Calculated properties

Formula; Symmetry; System; Functional; Result; lab value
half-Heusler MgAuSn; -; at 3 GPa; GGA-PBE; lowest q = 0 optical phonon frequency ν_opt (minus sign if imaginary) 135.6 cm-1; -
Ba1 O6 Pb1 Sn2; I4mm; -; MACE-MPA-0 (machine-learned potential); lowest q = 0 optical phonon frequency ν_opt (minus sign if imaginary) -59.86 cm-1; -
As1 Au1 Ca2; Fm-3m; -; r2SCAN meta-GGA; lowest q = 0 optical phonon frequency ν_opt (minus sign if imaginary) 68.53 cm-1; -
Al4 Mg1 S8 Zn1; F-43m; -; GGA-PBEsol; "lowest q = 0 optical phonon frequency ν_opt (minus sign if imaginary) 123.3 cm-1; average electronic part of the relative permittivity 6.108; direction-averaged n(0) 2.471; birefringence (n_e − n_o) 0.000"; -
Ga2 In2 Se3 Te1; P3m1; -; PET-MAD-S 1.6+D3(BJ) (machine-learned potential); lowest q = 0 optical phonon frequency ν_opt (minus sign if imaginary) 18.17 cm-1; -
As1 Cd1 Cl1 Zn1; P-6m2; -; PET-OMAD-S (machine-learned potential); lowest q = 0 optical phonon frequency ν_opt (minus sign if imaginary) -34.74 cm-1; -
Ba1 Ca1 O6 Ru2; I-42m; -; MACE-MPA-0 (machine-learned potential); lowest q = 0 optical phonon frequency ν_opt (minus sign if imaginary) -103.0 cm-1; -
rock-salt caesium fluoride; -; +1.5% (001) biaxial strain; GGA-PBEsol; "lowest q = 0 optical phonon frequency ν_opt (minus sign if imaginary) 100.4 cm-1; average electronic part of the relative permittivity 2.387; direction-averaged n(0) 1.545; birefringence (n_e − n_o) 0.007"; "unstrained CsF (Fm-3m): electronic permittivity 2.16; unstrained CsF (cubic, Fm-3m): refractive index 1.472 (single crystal, at 1000 nm, 298 K)"
Cl1 Ge2 N1; -; free-standing 2D crystal; GGA-PBE; lowest q = 0 optical phonon frequency ν_opt (minus sign if imaginary) 49.87 cm-1; -
Cd1 Pb1 S2; P-4m2; -; MACE-MPA-0 (machine-learned potential); lowest q = 0 optical phonon frequency ν_opt (minus sign if imaginary) 35.52 cm-1; -
HfZrO4 (hafnium zirconate); Cmmm; -; SevenNet-l3i5 (machine-learned potential); lowest q = 0 optical phonon frequency ν_opt (minus sign if imaginary) 109.0 cm-1; -
rock-salt magnesium sulphide; Fm-3m; +1.5% (001) biaxial strain; GGA-PBE; "lowest q = 0 optical phonon frequency ν_opt (minus sign if imaginary) 190.6 cm-1; average electronic part of the relative permittivity 5.379; direction-averaged n(0) 2.319; birefringence (n_e − n_o) -0.013"; "unstrained MgS (B1, Fm-3m): refractive index 2.271 (at 589 nm); unstrained MgS (rock salt, Fm-3m): electronic permittivity 5.1"